Calculated properties

reactant complex of the gas-phase protolysis Pt(CH3)Cp(OH)2 + H2O → PtCp(OH)3 + CH4, singlet
functional: PW6B95-D3(BJ)//ωB97X-D3(BJ)
remark: not checked against measurements
enthalpy relative to the separated reactants at 298 K: -44.3 kJ/mol

reactant complex (RC) of Zr(N(CH3)2)4 + HCOOH → Zr(N(CH3)2)3(HCOO) + HN(CH3)2, a gas-phase protolysis, singlet
functional: PBE0-D3(BJ)//ωB97X-D3(BJ)
remark: not checked against measurements
enthalpy relative to the separated reactants at 298 K: -49.5 kJ/mol

prereaction complex for gas-phase formation of Ti(OH)2Cl2 and HCl from Ti(OH)Cl3 and H2O by protonolysis, singlet
functional: PW6B95-D3(BJ)//ωB97X-D3(BJ)
remark: not checked against measurements
enthalpy relative to the separated reactants at 298 K: -32.3 kJ/mol

product complex of the gas-phase abstraction Ti(CH3CH(CH3)O)4 + OH → Ti(CH3CH(CH3)O)3(CH3C(CH3)O) + H2O, doublet
functional: r2SCAN-D4//ωB97X-D3(BJ)
remark: not checked against measurements
enthalpy relative to the separated reactants at 298 K: -160.4 kJ/mol

reactant complex of the gas-phase ligand exchange AlH(CH3)2 + Al(N(CH3)2)3 → Al(N(CH3)2)(CH3)2 + AlH(N(CH3)2)2, singlet
functional: ωB97M-V//ωB97X-D3(BJ)
remark: not checked against measurements
enthalpy relative to the separated reactants at 298 K: -145.6 kJ/mol

intermediate of the gas-phase ligand exchange TaCp(CO)4 + AlCl3 → TaCl(CO)4 + AlCpCl2, singlet, with both the old and the new bonds
functional: r2SCAN-D4//ωB97X-D3(BJ)
remark: not checked against measurements
enthalpy relative to the separated reactants at 298 K: 6.1 kJ/mol

product complex of the gas-phase ligand exchange Cu(iPr-amd) + AlI3 → CuI + Al(iPr-amd)I2, singlet; iPr-amd: N,N'-diisopropylacetamidinate
functional: PW6B95-D3(BJ)//ωB97X-D3(BJ)
remark: not checked against measurements
enthalpy relative to the separated reactants at 298 K: -358.1 kJ/mol

product complex of the gas-phase abstraction Ir(acac)3 + OH → Ir(CH3C(O)CHC(CH2)O)(acac)2 + H2O, doublet; acac: acetylacetonate
functional: ωB97M-V//ωB97X-D3(BJ)
remark: not checked against measurements
enthalpy relative to the separated reactants at 298 K: -124.2 kJ/mol